Computed values

According to LAK on r²SCAN geometries, an In atom (bonded to 6 O at 2.09 to 2.36 Å) in amorphous In-Zn oxide (In:Zn = 1:2) (defect-free, quenched sample 1) (remark: such values missed their lab check, which had only other elements; a learned potential made the glass) has a QCC C_Q for In-115 of 265 MHz.